## orthorhombic ordered W0.5Mo0.5O3 [#31]
rev-vdW-DF2 results
volume: 12.7 Å³/atom

## monoclinic KNiSi2O6 [#15]
PBE+U results
energy of formation: -2.46 eV/atom

## SnZnSi2O6 [C2/c], +1.5% biaxial strain in the (100) plane
r2SCAN results
volume: 13.6 Å³/atom

## rhombohedral RhCo [#166]
r2SCAN results
net moment: 1.35 μB/atom

## trigonal MgCdCa8Se10 [#156]
MACE-MPA-0 (machine-learned potential) results
volume: 31.4 Å³/atom

## trigonal WSTe [#156]
rVV10 results
density: 8.472 g/cm³
mean distance to the nearest neighbour: 2.590 Å
lattice constant a: 3.419 Å
lattice constant c: 26.60 Å
mean distance from the W site to its first shell of neighbours: 2.559 Å

## tetragonal Sr2ZrNbO6 [#123]
rev-vdW-DF2 results
density of states within about 0.2 eV of the Fermi level: 0.224 states/eV per atom

## chalcopyrite BeSiN2 [#122]
PET-OMat-S (machine-learned potential) results
energy relative to the P-6m2 structure: -1112 meV/atom